{"compound": "N at the asymmetric 52.2° grain boundary (3 -4 0)/(2 -11 10) (Σ75) in bcc Mo", "system": "lowest arrangement found, 5.37 solute atoms per nm²", "method": "DFT (r2SCAN)", "remark": "not checked against measurements", "segregation energy from its most stable site in bulk Mo, mean per solute atom (negative if bound) [eV]": -1.91}